harmonic transition-state theory on RPBE//rev-vdW-DF2 gives Si₂H₆* → 2 SiH₃* on Cl-precovered, Si-terminated TaSi₂(10-12) (9.2 Cl nm⁻²) (A = 1.53 nm²) (remark: the layer has a lower arrangement that the search missed; the surface itself rearranges; counts from the reactant's rearranged layer; the top may be too high, as its layer is in a higher form than the reactant's; may include a further rebuilding of the surface; the layer is metastable; only an estimate, as no saddle converged) a base-10 logarithm of the reaction probability per incident gas molecule at 300 °C, if not blocked by the layer of -40.4.
harmonic transition-state theory on RPBE//rev-vdW-DF2 gives the reaction Rh(hfac)(CO)2* → Rh(CO)2* + hfac* on Rh(211) precovered with 4.5 Si per nm² (1.78 nm² cell, hfac: hexafluoroacetylacetonate) (remark: DFT didn't follow the whole path; may be too fast, as any rise to the separated fragments isn't counted) a log10 of the forward rate coefficient in s⁻¹ at 200 °C of 9.7, a log10 of the forward rate coefficient in s⁻¹ at 300 °C of 10.2, a log10 of the forward rate coefficient in s⁻¹ at 400 °C of 10.6 and a log10 of the reactive sticking coefficient at 300 °C of -5.8.
PBEsol ΔSCF on HSE06 geometries predicts that a Zr atom (bonded to 6 O at 2.10 to 2.30 Å and 1 Cl at 2.42 Å; bonded to the added Cl; 1.7 Å into the orthorhombic Hf0.5Zr0.5O2 from the interface) at an O vacancy with added Cl (charge 0; spin moment 1 μB; 0.6 Å into the orthorhombic Hf0.5Zr0.5O2 from the interface) in a stack of o-phase Hf₀.₅Zr₀.₅O₂(100) on an amorphous SiO₂ layer (remark: atoms' shifts narrowly missed their lab check; one small model of the interface; the alloy is an ordered stand-in) has a Zr 3d ΔBE, initial-state part (with defect minus without, same atom) of -0.26 eV and a final-state term of ΔEB(Zr 3d) relative to the same atom in the defect-free model of -0.82 eV.
G0W0@ωB97X-D3(BJ)//ωB97X-D3(BJ) gives gaseous Ir(Me-amd)(CO)2 (name: dicarbonyl(N,N'-dimethylacetamidinato)iridium) (remark: not checked against measurements) a vertical ionization energy from occupied level 7 (counted from the HOMO, degenerate levels as one) of 11.5 eV, a vertical ionization energy from occupied level 8 (counted from the HOMO, degenerate levels as one) of 12.3 eV, a vertical ionization energy from occupied level 9 (counted from the HOMO, degenerate levels as one) of 13.9 eV, a vertical ionization energy from occupied level 10 (counted from the HOMO, degenerate levels as one) of 14.4 eV, a vertical ionization energy from occupied level 11 (counted from the HOMO, degenerate levels as one) of 14.7 eV and a vertical ionization energy from occupied level 12 (counted from the HOMO, degenerate levels as one) of 15.0 eV.
HSE06 on r²SCAN geometries predicts that an O atom (bonded to 1 In and 2 Ga; 3.90 Å from the defect) at interstitial H (charge +1; as a hydroxyl; nearest metals In at 2.6 Å, In at 2.8 Å, In at 2.8 Å, Ga at 3.3 Å and In at 3.6 Å) in amorphous In-Ga mixed oxide with a molar In-to-Ga ratio of 2:1 (remark: such values missed their lab check; a learned potential made the glass) has a ¹⁷O NMR quadrupolar coupling parameter C_Q of 2.53 MHz.
r²SCAN+rVV10 gives a bilayer of SnSSe (Se-Sn-S from the bottom) on SnSSe (S-Sn-Se from the bottom) with its upper layer shifted 1/6 of the cell's long diagonal from AbC CbA stacking (sites lettered from the bottom, anions in capitals, AbC AcB is at 1/3) (remark: not checked against measurements) an energy referenced to the AbC AcB stacking order of 50.22 meV per unit cell, an interlayer distance between facing atomic planes of 3.607 Å and a Δφ (electrostatic potential in vacuum, above minus below) of 1.1 mV.
ωB97M-V//r²SCAN+rVV10 predicts that the reaction Zn* + CH3CN(g) → Zn(CH3CN)* at a top Zn atom (originally bonded to 5 F) on (110) surface of ZnF₂ (cell area 1.65 nm²) (remark: not checked against measurements) has a ΔE of ligand uptake of -1.25 eV.
HISS + one-dimensional multiphonon theory with HSE06 coupling gives interstitial O adjacent to interstitial O in β-silicon nitride (total magnetic moment 0 μB for q = 0 and 1 μB for q = -1, metastable configuration at q = 0) (remark: from an extrapolated curve; such values missed their lab check badly, and real capture can be far faster) a direct nonradiative multiphonon hole capture cross section at T = 300 K, initial charge state -1 of 4.4e-15 cm².
DD-r²SCAN gives Si on Hf's site in HfZrO4 (space group Pc) (net spin 1 μB at charge +1 and 0 μB at charge 0) (remark: it has rearranged away from the named sites) a (0/+) defect level above the top of the valence band of 1.44 eV and a (0/+) defect level below the bottom of the conduction band of 4.89 eV.
harmonic transition-state theory on RPBE//rev-vdW-DF2 gives the reaction Al(N(CH3)2)3* → Al(N(CH3)2)2* + N(CH3)2* on Al-terminated θ-CuAl2(001) precovered with 1.1 iPr-amd per nm² (1.83 nm² cell, iPr-amd: N,N'-diisopropylacetamidinate) (remark: the surface itself rearranges; may be too fast, as any rise to the separated fragments isn't counted) a log10 of the forward rate coefficient in s⁻¹ at 200 °C of 3.4, a log10 of the forward rate coefficient in s⁻¹ at 300 °C of 5.2 and a log10 of the forward rate coefficient in s⁻¹ at 400 °C of 6.5.
B3LYP-D4/C-PCM predicts that the Si-N cleavage reaction in silicon nitride wet etching by aqueous HF₂⁻ (model cluster Si(NH₂)₂(OH)-NHSiH₃) (with 4 extra explicit water molecules and 1 M etchant, via an associative route) (remark: this method missed its lab check; probably overstates the barrier, as another protonated group would leave first; ωB97M-V's Si-N barriers are far below those from measured etch rates) has a Gibbs free energy rise ΔG (25 °C, between the two barrier-defining points of ωB97M-V) of 62.8 kJ/mol.
r2SCAN gives wurtzite ZnO with Na on 8.33% of the cation sites and Sc on 8.33% of the cation sites (stress-free, one quasi-random Zn40Na4Sc4O48 cell) (remark: not checked against measurements) a static dielectric tensor component ε11 = ε22 at constant strain (3 ∥ c) of 8.68 and an ε∥(0) for E ∥ c at fixed strain of 10.34.
RPBE ΔSCF on r²SCAN+rVV10 geometries gives a surface Ni atom (bonded to 4 Si, and to I and Hf of the adsorbate; 0.2 Å above the adsorbate-free surface's top heavy atom) beside reacted HfI4 (split into HfI2 (on Ni and Si), I (on Ni) and I (on Si)) on bare NiSi(010), in the setting Pnma, whose b is the shortest axis (coverage 0.89 per nm²) (remark: its lab check passed, but had no case like this; the thin slab distorts; the surface is metastable, as it has a lower form; its calibration, in a metal, may not carry over; other products may be lower) a Ni 2p3/2 binding energy (referenced to the Fermi level, calibrated to one measured line) of 852.99 eV.
r2SCAN gives ZnTe (space group F-43m) (in tension along [100], other stresses relaxed) (remark: past the first instability in r2SCAN) a smallest zinc–tellurium separation at maximum stress between atoms that were neighbours at zero strain of 2.96 Å and a maximum Zn–Te bond length at peak stress (bonds as defined in the unstrained crystal) of 2.96 Å.
r²SCAN ΔSCF on r²SCAN+rVV10 geometries gives a surface Mo atom (bonded to 10 Mo, and to F of the adsorbate; 0.2 Å above the adsorbate-free surface's top heavy atom; one of 3 alike) beside intact adsorbed TiF4 on clean Mo(110) (at a coverage of 0.89/nm²) (remark: its lab check passed, but had no case like this) a Mo 3d5/2 binding energy (referenced to the Fermi level, calibrated to one measured line) of 228.03 eV, a Mo 3d5/2 CLS relative to the substrate component of 0.14 eV, a Mo 3d5/2 initial-state shift vs. the substrate line of 0.29 eV and a ΔBE_final(Mo 3d5/2) vs. substrate peak of -0.15 eV.
r²SCAN with semicore states predicts that an O atom (bonded to 4 In at 2.07 to 2.40 Å) in amorphous In-Zn oxide (In:Zn = 5:1) (defect-free, quenched sample 5) (remark: such values missed their lab check; a learned potential made the glass) has a ¹⁷O NMR quadrupolar coupling parameter C_Q of 1.92 MHz.
optB88-vdW//rev-vdW-DF2 predicts that the reaction SiH3Cl* → SiH3* + Cl* on Ru/Si-terminated CsCl-type RuSi(110) precovered with 6.2 CO per nm² (0.97 nm² cell) (remark: not checked against measurements; it may split as it lands; the surface itself rearranges) has a reaction energy with each species adsorbed separately of -0.12 eV.
r2SCAN predicts that an O atom (bonded to 2 Ga and 1 Zn; 2.96 Å from the defect) at an O vacancy (charge 0; the missing O was bonded to 1 Ga and 3 Zn; nearest metals Zn at 1.6 Å, Ga at 1.6 Å, Zn at 1.8 Å, Ga at 3.0 Å and Zn at 3.0 Å) in amorphous Ga-Zn oxide (Ga:Zn = 1:1) (remark: not checked against measurements; a learned potential made the glass; with the core hole its sign may differ) has an O 1s binding energy shift in the initial-state approximation, relative to the O mean in the pristine film of -0.23 eV and a ΔEB(O 1s, initial state) with respect to the same site in the defect-free cell of -0.04 eV.
r²SCAN on r²SCAN+rVV10 geometries gives an m-ZrO₂ (-111) slab in vacuum (P21/c, 6 cation layers) (2×1 cell with bare faces: 2 Y substituted for Zr, 1 V_O, 89 Å² cell, dopant layer = 2nd cation layer from the surface) (remark: not checked against measurements; includes a move of the O vacancy to the surface) an energy to dissolve bixbyite Y₂O₃ in the host and precipitate monoclinic ZrO₂ of 0.426 eV per Y and an E_vac offset change vs. undoped film (dopant-side face − far face) of -0.31 eV.
RPBE gives NbSi₂ (niobium disilicide) (space group P6₂22) (C40-type structure, tensile axis [10-10], uniaxial stress state) a true tensile stress σ at ε = 1% of 3.01 GPa, a true tensile stress σ at ε = 2.5% of 7.09 GPa, a true tensile stress σ at ε = 5% of 12.8 GPa, a true tensile stress σ at ε = 7.5% of 17.2 GPa, a true tensile stress σ at ε = 10% of 20.4 GPa and a true tensile stress σ at ε = 12.5% of 22.5 GPa.
LAK on r²SCAN geometries gives an O atom (bonded to 1 Ga and 2 Zn at 1.84 to 2.01 Å) in amorphous Ga-Zn mixed oxide with a molar Ga-to-Zn ratio of 1:2 (no defects, quench #7) (remark: such values missed their lab check; a learned potential made the glass) a ¹⁷O NMR quadrupolar coupling parameter C_Q of -3.62 MHz.
r2SCAN predicts that an O vacancy defect adjacent to N at the O position in Cu₂O (copper(I) oxide) (space group Pn-3m) (charge 0, Cs but nearly C2v symmetry, local vibrational mode: the 3rd highest of 3) (remark: may lie within the host's longitudinal optical band) has a kinetic energy distribution (KED) fraction for the N atom in the defect of 0.74, a mode KE fraction on one Cu at 1.81 Å from defect N (higher of 2 values) of 0.11, a kinetic energy fraction of the mode localized on the smaller contributor of the 2 Cu neighbors at 1.81 Å from the defect N of 0.06 and a vibration angle of the defect's N atom from a ⟨110⟩ direction of 9 deg.
RPBE on rescaled rev-vdW-DF2 geometries predicts that Rh substituting for one Al atom at a depth of 5.8 Å in Al-terminated RuAl(100) (remark: the same calculation in rev-vdW-DF2 missed its lab check on pure metals) has a formation energy of substitutional Rh on the Al site (referenced to the elemental solids) of 2.14 eV.
r²SCAN+rVV10 gives the reaction Si-O + NH3 → Si-NH2 + H-O of one molecule with one Si-O bond in low-density a-SiO₂ (reacted configuration for one typical 1.63 Å bond, starting first shell of attacked Si: 4 O, of departing O: 2 Si, starting angle at O 136°) (remark: the glass is a bond-switching model) an interatomic distance from the attacked Si center to the leaving-group O of 3.54 Å, a distance between the attacked Si and the N of the molecule of 1.72 Å, a distance between the N of the molecule and the transferred H of 1.64 Å and a separation between the departing oxygen and the hydrogen being transferred of 1.00 Å.
PBEsol ΔSCF on r²SCAN+rVV10 geometries gives an Al atom (bonded to 3 Cl, and to 3 O of the surface) of intact adsorbed AlCl3 on (3OH + H₂O)/AlN(0001) with one adsorbate on each top-layer Al (at a coverage of 1.00/nm²) (remark: its lab check passed, but had no case like this; the slab has an unscreened polarization field; the surface is metastable, as it has a lower form; the slab's own field lowers the top's lines by roughly 0.55 eV against the substrate's; its calibration, in a metal, may not carry over; a bond of the surface opens) an Al 2p3/2 core ionization energy (relative to the vacuum level of the surface with no adsorbate, calibrated using one experimental peak) of 79.02 eV.
PBEsol on r²SCAN+rVV10 geometries predicts that ferroelectric orthorhombic (Pca2_1) Hf₀.₅Zr₀.₅O₂(111) sandwiched between short-circuited Pt(111) electrodes (6 cation planes thick, ordered alloy, fcc Pt strained to fit the film, abrupt single-domain model, polarization counted from cubic fluorite, with 1/2 H added for each outermost cation at its top interface) (remark: not checked against measurements; an electrode reconstructed) has a polarisation-induced change in mean electron barrier Δφn (both interfaces, up state minus down state) of 0.06 eV and an energy difference between polarization states (up minus down) of 0.09 J m⁻².
rev-vdW-DF2 predicts that SiH₃I(ads) on the mixed Sc–Si termination of ScSi(010) (unit cell edges c < a < b) (remark: this method missed its lab check; a pose with a barely broken bond is lower; some starts fell apart, so it may be short-lived) has an Ead (negative = bound) of -1.88 eV and a reaction energy to form it from the gases SiH₄, HI and H₂ of -2.53 eV.
binary-encounter-Bethe (BEB) theory on G0W0 levels//ωB97X-D3(BJ) predicts that gaseous ReO (name: rhenium monoxide) (remark: not checked against measurements; a ground state's spin is unsure; lacks the spin-orbit correction) has an ionization rate constant Kiz for Maxwellian electrons at Te = 2 eV of 5.7e-16 m³/s, an ionization rate constant Kiz for Maxwellian electrons at Te = 3 eV of 3.4e-15 m³/s, an ionization rate constant Kiz for Maxwellian electrons at Te = 5 eV of 1.7e-14 m³/s and an ionization rate constant Kiz for Maxwellian electrons at Te = 10 eV of 6.8e-14 m³/s.
r²SCAN molecular dynamics predicts that the Al primary knock-on atom (PKA) in AlSb (aluminum antimonide) (space group F-43m) (single 11.9 eV recoil event in a 144-atom cell at 0 K, 4-fold Sb coordination, launched ~3° from [110] and 38° from the vector to a bonded neighbour, initial line of flight passing 0.2 Å from the Al atom 4.4 Å ahead) has a final number of aluminum vacancies (V_Al) of 0.00, a final number of antimony vacancies (V_Sb) of 0.00, a total number of atoms left in interstitial, off-lattice or antisite positions of 2, a N_repl (same-species replacements) of 1 and a final PKA displacement of 4.3 Å.
r²SCAN with semicore states gives a Ga atom (bonded to 4 O at 1.83 to 1.93 Å) in amorphous phase of In-Ga-Zn-O with 3:2:1 cation stoichiometry (no defects, quench #3) (remark: such values missed their lab check; a learned potential made the glass) a C_Q(⁷¹Ga) of 23.3 MHz.
HSE06 on r²SCAN+rVV10 geometries gives polar orthorhombic ZrO₂ (S.G. 29, Pca21), 1.56% O site vacancies, uncompensated ((001) thin film, ε_biaxial = +2%, Zr₃₂O₆₃ supercell, coherent switching via Pbcm with oxygen passing through the cation layers) a calculated E_gap (at the transition state) of 2.33 eV.
optB88-vdW//rev-vdW-DF2 predicts that the dissociation of adsorbed SiHCl₃ into adsorbed SiCl₃ and H on Co/Si-terminated CoSi(100) with 8.5 preadsorbed Cl atoms per nm² (A = 1.17 nm²) (remark: the same calculation in rev-vdW-DF2 missed its lab check on clean surfaces' barriers; the layer rearranges into a higher form than its reference, and a lower one may exist; it binds differently on the clean surface; the clean surface's value is doubtful) has a ΔEa,app (covered − clean), with gas-phase reference states of 3.04 eV.